V<sub>O</sub>-mediated F<sub>O</sub> diffusion in θ-Al<sub>2</sub>O<sub>3</sub> (space group C2/m, monoclinic) (path: the lowest for long-range travel along one line, charge +3) was studied in HSE (remark: the pair may not be bound; a rival form or path lies close; not checked against measurements), where its migration volume (positive if pressure raises the barrier) equals 1.6 Å³, its slope of the migration barrier with tensile biaxial strain in the (001) plane equals -19 meV/% and its slope of the migration barrier with tensile strain under uniaxial stress along [100] equals 107 meV/%.
C hopping between interstitial positions in HfZrO<sub>4</sub> (space group Pc, monoclinic) (an ordered alloy, path: the lowest for long-range travel along one line, charge -2) was studied in r²SCAN (remark: a rival form or path lies close; not checked against measurements), where its migration volume (positive if pressure raises the barrier) equals -2.7 Å³, its slope of the migration barrier with tensile biaxial strain in the (001) plane equals -19 meV/% and its slope of the migration barrier with tensile strain under uniaxial stress along [100] equals -15 meV/%.
Ti migration by the interstitial mechanism in C (space group Fd-3m) (path: the lowest for long-range travel, charge 0) was studied in HSE (remark: the same calculation in r2SCAN missed its lab check), where its migration volume (positive if pressure raises the barrier) equals 0.1 Å³, its slope of the migration barrier with tensile biaxial strain in the (001) plane equals -6 meV/%, its slope of the migration barrier with tensile strain under uniaxial stress along [110] (minimum over orientations) equals -261 meV/% and its slope of the migration barrier with tensile strain under uniaxial stress along [110] (maximum over orientations) equals 255 meV/%.
Within r²SCAN, V<sub>Ru</sub>-mediated Co<sub>Ru</sub> diffusion in hcp Ru (space group P6<sub>3</sub>/mmc, hexagonal) (path: the lowest for long-range travel) (remark: a rival form or path lies close; the same calculation in PBEsol missed its lab check) is found to have a migration volume (positive if pressure raises the barrier) of 2.1 Å³, a slope of the migration barrier with tensile biaxial strain in the (001) plane of -79 meV/%, a slope of the migration barrier with tensile strain under uniaxial stress along [100] (minimum over orientations) of -57 meV/% and a slope of the migration barrier with tensile strain under uniaxial stress along [100] (maximum over orientations) of 18 meV/%.